DFT results

Q: What does DFT-HSE06 give for a tantalum interstitial in corundum (Al2O3) (charge +2, spin 1/2, about Ci symmetry, nucleus: Al with 6 O at 1.82 to 2.02 Å, 3.71 Å from the atom with the most spin, mean of 4 alike) (remark: this charge is never the stable one)?
A: The ²⁷Al nuclear quadrupole coupling constant (NQCC) is -3.27 MHz, the asymmetry parameter of the electric-field-gradient (EFG) tensor is 0.68, the atomic spin population (Voronoi partitioning) is 0.002 electrons, the spin-up minus spin-down s occupation in the atom's PAW sphere is 0.001 electrons and the PAW-sphere p spin population of the atom is 0.001 electrons.

Task: estimate the r²SCAN on HSE06 geometries result for a defect pair of carbon replacing nitrogen and zirconium replacing aluminum in wurtzite AlN (charge -1, spin 1/2, about Cs symmetry, nucleus: Al with 1 C at 1.91 Å and 3 N at 1.91 to 1.93 Å, 3.29 Å from the atom with the most spin).
Answer: ²⁷Al nuclear quadrupole coupling constant (NQCC) -8.99 MHz and atomic spin population (Voronoi partitioning) 0.008 electrons